Within DFT (r2SCAN), the (110) surface plane of MnGa2O4 [C2/m, no. 12] (8.6 Å thin film) (remark: not the ground state) is found to have a largest local spin magnetic moment μ_spin of 4.318 μB.
Se incorporated on the O sublattice in BaBi2O6 [P-31m, no. 162] (site fraction 1/18) was studied in DFT (r2SCAN), where its unit cell dimension a equals 5.665 Å, its c-axis lattice parameter equals 5.864 Å, its average nearest-neighbor distance at the 2-coordinate dopant site equals 2.657 Å and its atomic volume change ΔΩ/Ω0 equals 3.572 %.
Within DD-r2SCANH, Ga7AlTe3Se5 [P3m1] is found to have a theoretical largest energy gap near the Fermi level of 1.596 eV and a theoretical E_gap (HOMO-LUMO) of 1.596 eV.
YInSe2 [R3m, no. 160] was studied in EV93, where its ε∞ (isotropic average) equals 8.688, its long-wavelength index of refraction (isotropic average) equals 2.948 and its double refraction (ne − no) equals 0.259.
Within r2SCAN-L, a 2D sheet of InSbS4 [P2/m, no. 10] (2 layers thick) is found to have a theoretical smallest direct gap of 0.881 eV.
Ta incorporated on the W sublattice in a sheet of WOF3 (site fraction 1/4) was studied in hybrid DFT (HSE06), where its near-Fermi-level density of states (DOS, window half-width ≈ 0.4 eV) equals 0.284 states/eV per atom.
The (110) surface of CaGaI3 [C2/m] (12.9 Å film) was studied in TASK, where its E_vac − E_CBM equals 1.8 eV.
The (100) surface of Nb5Mo4 [I4/mmm] (14.4 Å film) was studied in HSE03, where its near-Fermi-level density of states (DOS, window half-width ≈ 0.2 eV) equals 0.742 states/eV per atom.
The (100) surface plane of Hf2WTiO8 [Cmm2, no. 35] (10.0 Å thin film) was studied in DFT (r2SCAN), where its near-Fermi-level density of states (DOS, window half-width ≈ 0.2 eV) equals 0.170 states/eV per atom.
The (010) surface plane of Hg3S2Te [Cc, no. 9] (13.0 Å thin film) was studied in DFT (r2SCAN), where its E_surf equals 0.2 J/m2.
Within DFT (r2SCAN), Co incorporated on the Pt sublattice in SrMgHfPt2 [I-4m2, no. 119] (site fraction 1/10) is found to have a substitutional energy of 2.8 eV.
Within DFT (r2SCAN), the (110) surface plane of LaYRhCu [F-43m, no. 216] (4.9 Å thin film) is found to have a mean distance to the closest neighbouring atom of 2.679 Å, a film thickness measured between the outermost atomic centers of 2.977 Å and a shortest interatomic contact of 2.578 Å.
Within optB86b-vdW, CaYAgCu [F-43m] is found to have a near-Fermi-level density of states (DOS, window half-width ≈ 0.4 eV) of 0.716 states/eV per atom.
Within DFT-PBEsol, the (100) surface of ZrCuGa [Pnma] (9.7 Å film) is found to have a work function φ of 4.7 eV.
Within DFT-PBEsol, Nb6WPt [I4/mmm, no. 139] is found to have a frequency of the lowest Γ-point optical mode (negative values denote imaginary frequencies) of 105.0 cm^-1.
Within hybrid DFT (HSE06), ordered K1.75Na0.25O [Imm2, no. 44] is found to have a theoretical VBM–CBM gap of 1.9 eV.
W incorporated on the Mo sublattice in Zn2Mo3O8 [P63mc, no. 186] (site fraction 1/6) was studied in OFR2 (remark: doubtful: this method may have relaxed the cell to another structure than the given one), where its near-Fermi-level density of states (DOS, window half-width ≈ 0.4 eV) equals 0.088 states/eV per atom.
The neutral Rh self-interstitial in Ba2Rh [P-3m1, no. 164] (Rh-rich case, periodic cell with 36 atoms) was studied in DFT (LDA) (remark: doubtful: it includes the strain energy of another functional's geometry), where its formation enthalpy equals 0.7 eV.
Within HSE06+D3(BJ), BiSbSe2Cl2 [Pm, no. 6] is found to have a theoretical VBM–CBM gap of 1.5 eV.
Within DFT (r2SCAN), a 2D sheet of ThOHCl [R-3m, no. 166] (1L) is found to have a CBM effective mass of 3.15 m_0.
Within DFT (r2SCAN), the (10-10) surface plane of Ca2Pd [P-62m, no. 189] (13.6 Å thin film) is found to have a work function φ of 2.6 eV.
Se incorporated on the Br sublattice (2-fold site) in TlPbBr3 [Cmcm, no. 63] (site fraction 1/18) was studied in MACE-MPA-0 (machine-learned potential), where its substitutional energy equals 1.5 eV.
Within DFT (LDA), neutral antisite Co on the Li sublattice in LiZrCoGe [F-43m, no. 216] (calculated in a cell of 32 atoms) is found to have a net μ_spin per cell of 2 μB and a largest local spin magnetic moment μ_spin of 1.246 μB.
Within HSE12s, the (001) surface plane of Ti3MoRh [Cmcm, no. 63] (8.8 Å thin film) (remark: doubtful: it includes the strain energy of another functional's geometry) is found to have an E_surf of 2.3 J/m2.